Formula & Case & Theory & Remark & Result \\
\hline
NH2 adsorbed on the Pt (111) facet & - & optB88-vdW//rev-vdW-DF2 & the same calculation in rev-vdW-DF2 missed its lab check & formation energy referenced to gas-phase NH3 and H2 -0.14 eV \\
Cl_O defect in a-In-Ga-Zn-O with a cation ratio of In:Ga:Zn = 2:2:1 & O site, host d(O–In) = 2.21, 2.23, 2.29, 2.44 Å, EF = E_CBM, μ = ½E(Cl2) and ½E(O2) & r2SCAN & a learned potential made the glass; not checked against measurements; one site in one model; in a larger cell the conduction band may take its electrons & defect formation energy, q = -1 2.63 eV \\
surface-bound SiH2CH3 on silicon-terminated Mo5Si3(110) & - & optB88-vdW//rev-vdW-DF2 & the same calculation in rev-vdW-DF2 missed its lab check & formation energy E_f with respect to gaseous CH4, SiH4 and H2 -1.11 eV \\
Ti(C2H5)CpCl2 adsorbed on Al-terminated Al3Ti(110) & - & RPBE//rev-vdW-DF2 & the same calculation in rev-vdW-DF2 missed its lab check; a bond is so stretched that an adsorbate may be little more than its pieces & formation energy taking Ti(s), CH4(g), HCl(g) and H2(g) as the reference states 5.44 eV \\
SiH adsorbed on the Cu (111) facet & - & rev-vdW-DF2 & this method missed its lab check & formation energy referenced to gas-phase SiH4 and H2 -0.07 eV \\
surface-bound N(CH3)2 on aluminum-terminated Al3Ta(110) & - & rev-vdW-DF2 & this method missed its lab check & formation energy E_f with respect to gaseous CH4, NH3 and H2 0.61 eV \\
O_i in a-In-Ga-O (In:Ga = 1:5) & site hosting a peroxo group at defect charge 0, each O bound to two Ga (1.93, 2.01 Å for one and 1.94, 2.18 Å for the other), Fermi level at the bottom of the conduction band, with respect to 1/2 O2 & r2SCAN & a learned potential made the glass; not checked against measurements, and a related check on crystals missed; a single hole may be bound too weakly; one site in one model & defect formation energy, q = -1 0.02 eV \\
COH on tetragonal WSi2(112) with Si termination & - & r2SCAN+rVV10//rev-vdW-DF2 & the same calculation in rev-vdW-DF2 missed its lab check & formation energy E_f with respect to gaseous CH4, H2O and H2 2.05 eV \\
ScHCl2 adsorbed on Al/Sc-terminated Al3Sc(111) & - & RPBE//rev-vdW-DF2 & the same calculation in rev-vdW-DF2 missed its lab check & reaction energy of formation from solid scandium, gaseous HCl and gaseous H2 -4.36 eV \\
H_i in a-Ga-Zn-O (Ga:Zn = 1:1) & mean over sites, Fermi level at the conduction band minimum, against ½H2 & HSE06 & a learned potential made the glass; not checked against measurements & defect formation energy, q = +1 -0.09 eV; formation energy of the defect with charge -1 (non-hydride configurations excluded at charge -1) 0.58 eV \\
interstitial O in amorphous In-Ga oxide (In:Ga = 3:1) & at a site where it rests at charge 0 as a peroxide ion, with O bonded to Ga at 2.07 Å, In at 2.25 Å, In at 2.61 Å, and O bonded to In at 2.05 Å, In at 2.19 Å, Fermi level at the conduction band minimum, against ½O2 & HSE06 (relaxed in HSE06) & a learned potential made the glass; not checked against measurements, and a related check on crystals missed; one site in one model & defect formation energy, q = 0 1.04 eV; defect formation energy, q = -1 0.69 eV; defect formation energy, q = -2 0.00 eV \\
AlClI3 adsorbed on NiAl(110) exposing both Al and Ni atoms & - & RPBE//rev-vdW-DF2 & the same calculation in rev-vdW-DF2 missed its lab check; an adsorbate has partly split & formation energy taking Al(s), HCl(g), HI(g) and H2(g) as the reference states -4.41 eV \\
intact O2 molecule in the interstitial space of amorphous In–Ga–Zn oxide (In/Ga/Zn = 1/2/1) & void-adjacent site where it sits as triplet O2 in charge state 0, neither O bonded to a metal, EF at the CBM, relative to O2 gas & HSE06 (relaxed in HSE06) & a learned potential made the glass; not checked against measurements, and a related check on crystals missed; without dispersion; one site in one model; includes a lasting rearrangement of the glass & defect formation energy, q = -2 -0.98 eV \\
CCCC on CsCl-structured RuSi(110), mixed Ru/Si termination & - & optB88-vdW//rev-vdW-DF2 & the same calculation in rev-vdW-DF2 missed its lab check; the surface itself rearranges & formation energy referenced to gas-phase CH4 and H2 8.21 eV \\
BH2 on the (0001) surface of ruthenium precovered with 5.9 chlorine atoms per nm² & surface cell area 1.02 nm² & optB88-vdW//rev-vdW-DF2 & the same calculation in rev-vdW-DF2 missed its lab check on clean surfaces & formation energy referenced to gas-phase BH3 and H2 -1.92 eV; ΔΔE_ads vs. clean surface (positive = weaker binding) 0.18 eV \\
CH3CH2CHC adsorbate on a Ni/Si-terminated NiSi(010) slab (bulk axes b < a < c) & - & RPBE//rev-vdW-DF2 & the same calculation in rev-vdW-DF2 missed its lab check & formation energy referenced to gas-phase CH4 and H2 3.99 eV \\